{"compound": "Mg2GaAsN4", "space_group": "Pmn2_1, no. 31", "method": "r²SCAN", "bulk modulus [GPa]": 156}
{"compound": "ordered Ga0.5Al0.5N", "space_group": "P3m1, no. 156", "method": "r²SCAN", "bulk modulus [GPa]": 204}
{"compound": "RbPaO3", "space_group": "Pm-3m", "method": "r²SCAN", "bulk modulus [GPa]": 143}
{"compound": "LaYPd4", "space_group": "F-43m, no. 216", "method": "r²SCAN", "bulk modulus [GPa]": 122}
{"compound": "La2Pd4Al3", "space_group": "Cmce, no. 64", "method": "GGA-PBEsol", "bulk modulus [GPa]": 107}
{"compound": "Cu2HgIn2S5", "space_group": "Cm", "method": "r²SCAN", "bulk modulus [GPa]": 69}
{"compound": "BaMnTeO6", "space_group": "P312, no. 149", "method": "r²SCAN", "bulk modulus [GPa]": 104}
{"compound": "SrCoP2O7", "space_group": "P2_1/c, no. 14", "method": "r²SCAN+U", "bulk modulus [GPa]": 72}